{"compound": "amorphous SiO2 with 4.1 OH/nm²", "system": "reaction [C2H3O2]* + MoOF4 → F* + [C2H3O2]MoOF3 at a full inhibitor layer of acetic acid (bound by AcOH + OH* → C2H3O2* + H2O; 3.4 per nm²), 1.45 nm² periodic slab, gas held at 10 Pa", "method": "transition-state theory on rev-vdW-DF2//r²SCAN+rVV10", "remark": "not checked against measurements; from a constrained structure, not a true saddle; one patch of a glass that a learned potential made; the slab has a lower form; with estimated vibrations", "Arrhenius activation energy of the reaction from the adsorbed state (400 °C) [eV]": 0.72, "log10 of the rate constant of the reaction from the adsorbed state in s⁻¹ (400 °C)": 7.9, "log10 of the reverse rate constant in s⁻¹ (400 °C)": 7.1, "log10 of the reaction probability per collision (400 °C)": -3.6}